Crystal, Space group, Case, Theory, Remark, EA [eV], observed
KGdMo2O8 (potassium gadolinium double molybdate), "P-1, no. 2", "(01-1) slab, top layer O, then 2 O, from the bulk band edges", HSE06, -, 3.62, -
CoAsS (cobalt arsenic sulfide), "Pca21, no. 29", "(100) slab, top layer AsS, then 2 Co, from the bulk band edges", HSE06, -, 4.20, -
Rb2PtAs2, Cmcm, "(110) surface, ending in Rb over As and Rb, from the bulk band edges", r2SCAN+rVV10, "The ionisation energy lies outside the usual range, so it may be wrong", 0.99, -
CsCuS4 (cesium copper sulfide), "P212121, no. 19", "(011) slab, top layer Cs, then S, from the bulk band edges", r2SCAN+rVV10, -, 2.05, -
(101) Cu2MgSiTe4 surface, "I-42m, no. 121", "top layer a half layer of Mg, then Te, from the bulk band edges", r2SCAN+rVV10, -, 4.14, -
rhombohedral Cr2S3, R-3, "(11-26) surface, ending in 3 S over Cr, from the bulk band edges", r2SCAN, -, 5.12, -
K2MgCl4 (potassium magnesium chloride), "I4/mmm, no. 139", "(001) slab, top layer Cl, then K, from the bulk band edges", r2SCAN+rVV10, -, 0.89, -
FeAl3 (iron trialuminide), "P42/mnm, no. 136", "(101) slab, top layer Al, then Al and Al, from the bulk band edges", r2SCAN, -, 3.78, -
Ba2Y2O5 (barium yttrium oxide), "C2/m, no. 12", "(010) slab, top layer Ba2Y2O5, then Ba2Y2O5, from the bulk band edges", r2SCAN, -, 0.40, -
(001) CdZnSi2As4 surface, "I-4, no. 82", "top layer a half layer of As, then ZnSi, from the bulk band edges", HSE06, -, 4.00, -
CaCN2 (calcium carbodiimide), "Pnma, no. 62", "(010) slab, top layer CaCN2, then CaCN2, from the bulk band edges", r2SCAN, -, 0.40, -
K3NbS4 (potassium niobium sulfide), "Pnma, no. 62", "(011) slab, top layer S, then S, from the bulk band edges", HSE06, -, 2.99, -
BaIn2P2, P63/mmc, "(0001) surface, ending in half a plane of Ba over P, from the bulk band edges", HSE06, "The ionisation energy lies outside the usual range, so it may be wrong", 0.26, -
chalcopyrite ZnGeAs2, I-42d, "(110) surface, ending in ZnGeAs2 over ZnGeAs2, from the bulk band edges", r2SCAN, -, 4.43, "ZnGeAs2 (chalcopyrite, I-42d): electron affinity = 4.2 eV"
Zn2SnSiAs4, I-4, "(101) surface, ending in As over Zn, from the bulk band edges", r2SCAN, -, 4.08, -
(101) In4GeSb2Te surface, "I-42m, no. 121", "top layer a half layer of Te, then In, from the bulk band edges", HSE06, -, 4.67, -
CsNO3 (caesium nitrate), "P31, no. 144", "(10-10) slab, top layer O, then O and O, from the bulk band edges", r2SCAN, -, 2.24, -
(001) La2N2Se surface, "C2/c, no. 15", "top layer N, then La, from the bulk band edges", HSE06, -, 2.83, -
La3MnAlS7 (lanthanum manganese aluminum sulfide), "P63, no. 173", "(10-10) slab, top layer S, then S and La, from the bulk band edges", r2SCAN, -, 3.53, -
MoSeS, P-3m1, "(0001) surface, ending in Se over Mo, from the bulk band edges", HSE06, -, 3.76, -
Tl2TiF6, P-3m1, "(0001) surface, ending in Tl over 3 F, from the bulk band edges", HSE06, -, 2.87, -
CdZn4Se5, I-4m2, "(001) surface, ending in half a plane of Zn over Se, Zn, Se, Zn, Se and Zn, from the bulk band edges", r2SCAN, -, 4.07, -
MnSiO3 (manganese(II) metasilicate), "P21/c, no. 14", "(010) slab, top layer MnO2, then Mn, from the bulk band edges", HSE06, -, 2.31, -
(11-2) SrNi(CN)4·5H2O surface, "C2/m, no. 12", "top layer SrN2H2, then C2N2H3O2, from the bulk band edges", HSE06, -, 3.71, -
CaMoO4 (calcium molybdenum oxide), "I41/amd, no. 141", "(101) slab, top layer Ca, then 2 O, from the bulk band edges", r2SCAN, -, 2.45, -
Ba4RhO6, R-3c, "(10-11) surface, ending in half a plane of Ba over O, from the bulk band edges", r2SCAN, "The ionisation energy lies outside the usual range, so it may be wrong", 1.49, -
(100) cubic calcium metatantalate surface, -, "top layer a half layer of CaO2, then O, from the bulk band edges", r2SCAN, -, 4.16, -
CaO (calcia), -, "(210) slab, top layer CaO, then CaO, from the bulk band edges", r2SCAN, -, 0.20, CaO (Fm-3m): electron affinity = 1 eV
Bi2OS2, Cmc21, "(010) surface, ending in S over Bi, from the bulk band edges", r2SCAN, -, 3.20, -
Ba7Fe(BO3)6, P-1, "(100) surface, ending in B over O, from the bulk band edges", r2SCAN, -, 4.67, -
CaSc2O4 (calcium scandium oxide), "Pnma, no. 62", "(001) slab, top layer O, then O and Ca, from the bulk band edges", HSE06, -, 1.60, -
(11-1) NiS6F2 surface, "C2/m, no. 12", "top layer 2 S, then F, from the bulk band edges", r2SCAN+rVV10, -, 4.60, -